crystal & space group & system & method & remark & workfunction [eV] \\
\hline
Sc2TaNbGe2 & - & (001) film, about 15 Å thick, with Hf for the outermost Sc & r2SCAN & - & 2.96 \\
monoclinic La$_{6}$NSe$_{3}$S$_{2}$ (010) surface & C2/m, no. 12 & slab thickness = 12.3 Å & WC & - & 2.38 \\
orthorhombic Zr$_{3}$NbN$_{3}$ (110) surface & Cmcm, no. 63 & slab thickness = 12.6 Å & WC & - & 3.22 \\
rhombohedral Ba$_{3}$Au (11$\bar{2}$0) surface & R$\bar{3}$m, no. 166 & slab thickness = 13.8 Å & LDA & - & 1.54 \\
orthorhombic Ni$_{2}$InSn$_{2}$ (100) surface & Pmmn, no. 59 & slab thickness = 4.4 Å & r2SCAN+rVV10 & - & 4.50 \\
Ag5Al2 & I4/mmm & (110) surface, 6.5 Å film & HSEsol & - & 4.35 \\
hexagonal YPt$_{2}$Sn (10$\bar{1}$0) surface & P6$_{3}$/mmc, no. 194 & slab thickness = 11.7 Å & PBEsol & - & 3.87 \\
Fe$_{3}$PtNi$_{2}$ & - & (110)-oriented film, ca. 7 Å thick, in the ordered crystal's own setting & HISS & doubtful & 4.41 \\
monoclinic Ti$_{2}$Nb$_{2}$C$_{3}$ (001) surface & C2/m, no. 12 & slab thickness = 5.3 Å & r2SCAN & - & 3.51 \\
TaRhNiZn & I-4m2 & (100) surface, 5.8 Å film & PBEsol & - & 4.60 \\
orthorhombic TiNbSi$_{4}$ (110) surface & F222, no. 22 & slab thickness = 6.2 Å & r2SCAN & - & 4.21 \\
tetragonal MgZrSb (100) surface & P4/nmm, no. 129 & slab thickness = 10.8 Å & PBEsol & - & 3.95 \\